{"formula": "SiO2(101) (α-cristobalite, single SiOH: 4.9 nm⁻²)", "case": "C atom (in C8H17N2Ni; bonded to H, N and 2 C; C-N 1.46 Å, C-C 1.52 to 1.53 Å) of the adsorbed product of the step O-H* + Ni(iPr-amd)2 → O-Ni(iPr-amd)* + HiPr-amd (iPr-amd = N,N'-diisopropylacetamidinato), adsorption density 0.61 nm⁻²", "xc": "r2SCAN+rVV10", "remark": "the product may have lower forms", "interatomic distance between bonded C and H atoms [Å]": 1.10, "vertical offset Δz from the highest non-H atom of the pre-adsorption surface [Å]": 2.9}